BeAl4Te7 [P2_1, #4] was studied in HSEsol, where its mean atomic volume equals 29.4 A^3/atom.

The (100) surface of CuI [C2/m, #12] was studied in r²SCAN+rVV10, where its E_surf equals 0.12 J/m^2.